DFT results

Formula & Space group & System & Theory & Result \\
\hline
Fe$_7$O$_{12}$ & #204 & - & r²SCAN & heat of formation -1.45 eV atom⁻¹ \\
Chevrel-phase ThMo$_6$S$_8$ & - & gap: G0W0, wavelength: 589, thickness: 100 & r2SCAN with independent particles and G0W0's gap & polarization anisotropy of the absorption onset 0.00 eV; linear absorption coefficient at a wavelength of 589 nm 37.79 per μm; maximum theoretical power conversion efficiency (PCE) of a solar absorber layer 100 nm thick 24.8 %; independent-particle electronic dielectric constant 16.21 \\